Simulation summary

crystal  symmetry  theory  remark  formation energy referenced to the P4/mmm phases of TaTiN2 and TaTiP2 [meV/atom]
TaTiPN  I-4m2  PBE  doubtful: it includes the strain energy of another functional's geometry  302.8
Ti2Ta2P3N  I4/mmm  r²SCAN+rVV10  doubtful: it includes the strain energy of another functional's geometry  195.6